First-principles data

formula, space group, system, theory, strain perpendicular to the (001) plane [%]
FeCo2Sb, I4/mmm, -0.5% biaxial strain in the (001) plane, DFT-PBEsol, 0.656
AgNb8, I4/mmm, +0.5% biaxial strain in the (001) plane, DFT (r2SCAN), -0.537
Ni2Co, I4/mmm, +1% biaxial strain in the (001) plane, DFT (r2SCAN), -1.053
IrCrTa2, P4/mmm, -1.2% biaxial strain in the (001) plane, DFT (r2SCAN), 1.508